DFT results

compound, case, functional, remark, result
random wurtzite Al0.833B0.167N alloy, -, r2SCAN meta-GGA, -, ⟨q_Bader(Al)⟩ 2.50 e; ⟨q_Bader(B)⟩ 2.18 e; ⟨q_Bader(N)⟩ -2.45 e
CsCl-type RuAl(110) under a thin melt-quenched SiO2 layer deposited with about 4 extra O atoms per nm², "43×10¹⁴ atoms/cm² in the layer, 2-sample average, 101 Å² lateral cell", r2SCAN meta-GGA, a learned potential made the layer, average Al–O bond length between deposited atoms and the substrate 1.89 angstrom; average Ru–O bond length between deposited atoms and the substrate 2.30 angstrom
two-atom system of uncharged Ar and Zn in free space, "lowest-energy state found, zero impact parameter, as a function of c.m. collision energy", scalar-relativistic Hartree-Fock, not checked against measurements, minimum internuclear distance at a collision energy of 1 eV 2.454 angstrom; minimum internuclear distance at a collision energy of 3 eV 1.984 angstrom; minimum internuclear distance at a collision energy of 10 eV 1.575 angstrom; minimum internuclear distance at a collision energy of 30 eV 1.268 angstrom; minimum internuclear distance at a collision energy of 100 eV 0.953 angstrom; minimum internuclear distance at a collision energy of 300 eV 0.712 angstrom
the gas-phase dissociation RuF(NH2)⁺ → RuF⁺ + NH2, -, ωB97M-V//ωB97X-D3(BJ), not checked against measurements, reaction energy for dissociation at 0 K 2.81 eV
third transition state for H3PO4-assisted hydrolysis of the Si–N bond in the silicon nitride cluster model Si(OH)3-NHSiH3 in aqueous solution, "3 further explicit waters, etchant at 1 mol/L, associative path; at this point: Si-N breaks", B3LYP-D4/C-PCM, -, Si–N(leaving group) distance 2.608 angstrom; magnitude of the imaginary vibrational frequency 73 cm^-1
"In-Ga-Zn oxide (amorphous, 1:1:4 metal atomic ratio)", "H atom (of a hydroxyl; nearest O at 0.984 and 1.90 Å; its O has Zn at 1.99 Å (which has 4 O), Zn at 2.04 Å (5 O), Zn at 2.14 Å (5 O)) at interstitial H (charge +1; as a hydroxyl; nearest metals Zn at 2.3 Å, Zn at 2.4 Å, Zn at 2.4 Å, Zn at 2.6 Å and Zn at 2.7 Å)", r2SCAN meta-GGA, "such values missed their lab check, which had only other elements; a learned potential made the glass; includes a lasting rearrangement of the glass", ²H QCC (C_Q) 0.237 MHz; EFG tensor asymmetry 0.06
two-atom system of uncharged Rh and Pt in free space, "lowest electronic state found, unrestricted calculation", scalar-relativistic CCSD(T), unlike r2SCAN's, excess of α over β electrons at an interatomic distance of 1.3 Å 1
gaseous BClBr2, name: dibromochloroborane, binary-encounter-Bethe (BEB) theory on Hartree-Fock orbitals with an ωB97M-V threshold, not checked against measurements, total electron impact ionisation cross-section at 100 eV 11.4 Å²; total electron impact ionisation cross-section at 200 eV 8.68 Å²; total electron impact ionisation cross-section at 500 eV 4.92 Å²; total electron impact ionisation cross-section at 1000 eV 2.94 Å²